compound & space group & system & functional & remark & result \\
\hline
InGaZnO4 (indium gallium zinc oxide) & P2/m & H–Zn complex (H_i–Zn_Ga), Ga and Zn ordered in rows, charge 0, atom: O with 1 H at 0.97 Å and 3 Zn at 2.00 to 2.10 Å, 1.0 Å from the defect & r²SCAN ΔSCF & such values missed their lab check & O 1s binding energy shift with respect to the corresponding site in the pristine bulk 1.36 eV; O 1s BE shift referenced to the mean over O sites in the pristine host 1.43 eV; initial-state component of the oxygen 1s XPS chemical shift, referenced to the same crystallographic site in the defect-free host 0.76 eV; final-state term of the O 1s CLS (referenced to the equivalent site in the defect-free bulk) 0.60 eV \\
(0001)-oriented α-quartz (SiO2) with 9.7 × 10¹⁴ geminal surface hydroxyls per cm² & - & etch step (*O)2Si(OH)2 + H3PO4(g) → (*O)Si(OH)2(OPO(OH)2) + *OH (H3PO4 breaking the Si-O back bond), 1.44 nm² cell & HSE06-D3(BJ)//r²SCAN+rVV10 with a ωB97M-V cluster correction & not checked against measurements & binding energy of the reactant to the surface (negative if bound) -1.00 eV; ΔE (separated reactants → product) 0.11 eV \\
a free-standing (001) film of 6 cation layers cut from monoclinic (P21/c) HfO2 & - & with 1 × (O added as a peroxide) on each face per 26 Å² cell & r²SCAN+rVV10 & not checked against measurements; the k-mesh can miss a band edge & mean electron affinity χ of the two faces, referenced to the bulk conduction band minimum 3.36 eV \\